Calculated properties

With BLYP, we obtain for Ta2CrN3 in P-6m2 (at 4 GPa) (remark: doubtful) an electronic density of states near the Fermi level (within about 0.2 eV) of 0.526 states/eV per atom.
With r2SCAN meta-GGA, we obtain for wurtzite zinc sulfide in No. 186 a calculated band gap of 2.6 eV. In experiments on it, the band gap is 3.91 eV (2H, 2 K, gap at Gamma).